DFT results

1. CuGaI₄ (#121): DFT-HSE06 calculated least direct gap 2.67 eV
2. cubic Laves phase ScCo₂: DFT-PBE largest atomic moment 1.13 μB, magnetisation 0.51 T, size of the spin polarisation at Fermi level 52 %, lead of parallel spins over the best other order 20 meV per magnetic atom
3. CaHg₂Tl (#123): DFT-r2SCAN formation energy -0.36 eV per atom
4. NiSiP4 (P2/m): DFT-r2SCAN shear modulus 79 GPa, Young's modulus 196 GPa
5. Na₂CuAlP₂ (#72): DFT-r2SCAN electronic permittivity by r2SCAN 7.72
6. NaRhP (#129): r2SCAN+rVV10 magnetic moment 0.00 μB per atom
7. Y2Cu17 (R-3m): DFT-r2SCAN volume 13.4 Å³ per atom
8. EuHgSnS₄ (#40): r2SCAN+U, with Eu²⁺ and U = 5 eV position of the lowest empty 4f level by r2SCAN+U 10.6 eV, position of the highest filled 4f level by r2SCAN+U 0.3 eV
9. La₂Ti₃O₉ (#65): DFT-r2SCAN calculated least direct gap 2.61 eV
10. AlB₃O₆ (#24): DFT-PBE formation energy -2.49 eV per atom
11. La₃HfSb₅ (#193): DFT-r2SCAN magnetic moment 0.00 μB per atom
12. VTcCl₆ (#163): r2SCAN+U+rVV10 volume 22.7 Å³ per atom